Simulation summary

According to HSE06, CdZn3S4 (P-4m2) (remark: doubtful: it includes the strain energy of another functional's geometry) has an E_form of -0.87 eV atom⁻¹.
According to SCAN+rVV10, Sn₂C₃Si₃ (Amm2, orthorhombic) has an E_form of 0.80 eV atom⁻¹.
At the LDA level, MgZrRuRh (P4̄2m, tetragonal) (remark: doubtful: it includes the strain energy of another functional's geometry) shows an E_form of -0.53 eV atom⁻¹.
According to PET-OMat-S (machine-learned potential), HfZr₂Pd₄Ge₂Si₂ (Immm, orthorhombic) has an E_form of -0.82 eV atom⁻¹.